DFT results

At the RPBE ΔSCF on r2SCAN+rVV10 geometries level, a surface Cu atom (bonded to 9 Cu, and to Si of the adsorbate; level with the adsorbate-free surface's top heavy atom; Cu-Cu 2.47 to 2.57 Å, Cu-adsorbate Si 2.27 Å) beside reacted SiHCl3 (split into Cl2HSi (on Cu) and Cl (on Cu)) on clean Cu(111) surface (adsorption density 1.14 nm⁻²) (remark: its lab check passed, but had no case like this; other products may be lower) shows a core-level Cu 2p3/2 binding energy (from the Fermi level, calibrated to one measured line) of 933.11 eV and a core-level Cu 2p3/2 binding-energy shift (relative to the substrate's own line) of 0.30 eV.